Crystal	Space group	Case	Functional	⁶⁹Ga quadrupole coupling constant [MHz]	∫(ρ↑ − ρ↓) dV over the atom's Voronoi cell [electrons]
wurtzite GaN	#186	V_{Ga}, charge 0, spin 3/2, about C3v symmetry, nucleus: Ga with 4 N at 1.94 to 1.95 Å, 4.41 Å from the atom with the most spin, mean of 6 alike	PBEsol on HSE06 geometries	2.20	0.001